Formula & Space group & Functional & Remark & Excess enthalpy over a mechanical mixture of I4/mmm V4Al5 and I4/mmm Cr4Al5 [meV atom⁻¹] \\
\hline
VCr3Al5 & #44 & LDA & doubtful: it includes the strain energy of another functional's geometry & -4.927 \\